Simulation summary

* ZrHf2CN2 [P4/nmm]: r2SCAN meta-GGA modulus of rigidity 188 GPa, Young's modulus E 456 GPa
* ordered Zr0.8Ti0.2C [R-3m]: r2SCAN meta-GGA modulus of rigidity 171 GPa, Young's modulus E 412 GPa